Calculated properties

| crystal | method | remark | result |
|---|---|---|---|
| monolayer SnO on NiTe2 | r2SCAN+rVV10 | - | unrelaxed work of separation 0.271 J/m²; spacing 3.379 Å; work function of the contact 4.650 eV; change of vacuum level on adding the sheet -0.419 eV |
| 4H SiC (11-20) deposited on MgTi2O5 (110) [Cmcm] | r2SCAN+rVV10 with HSE06 band edges | - | valence offset (film less substrate) 2.83 eV; conduction offset (film less substrate) 1.52 eV |
| Rh (001)–Ga2O3 (01−12) (corundum type) interface | r2SCAN+rVV10 | this method failed a lab check: a work of adhesion's change between two substrates | work of separation 2.18 J/m²; work of adhesion (at most twice the metal's surface energy) 2.18 J/m²; contact angle 107 degrees |
| I-42d ZnGeP2(110) on I-42d CuGaS2(110) | r2SCAN+rVV10 with HSE06 band edges | not checked against measurements | valence offset (film less substrate) 0.38 eV; conduction offset (film less substrate) 0.06 eV |
| YPd3 on CdTe(110) | r2SCAN | - | interface energy 0.39 J/m² |
| Cr (110)–fluorite-type CaF2 (110) interface | r2SCAN+rVV10 | this method failed a lab check: a work of adhesion's change between two substrates | work of separation 0.72 J/m²; work of adhesion (at most twice the metal's surface energy) 0.72 J/m²; contact angle 140 degrees |
| Cu (111)–B-type pentoxide-type Nb2O5 (110) interface | r2SCAN+rVV10 with HSE06 band edges | - | electron barrier 1.09 eV |
| AgTaO3/BiGaO3, coherently strained to (001)-oriented SrTiO3 | a dielectric-dependent hybrid + SOC | - | hole barrier from the first layer into the second -0.209 eV; calculated first layer's gap 3.285 eV; calculated second layer's gap 3.188 eV |